Formula; Space group; Method; Remark; Result
Hg2ZnTe3; P-3m1; DFT-r2SCAN; -; electronic density of states near the Fermi level (within about 0.2 eV) 0.510 states/eV per atom
Y2Ge2O7; C2/c; DFT (LDA); doubtful: it includes the strain energy of another functional's geometry; formation enthalpy -2.97 eV atom⁻¹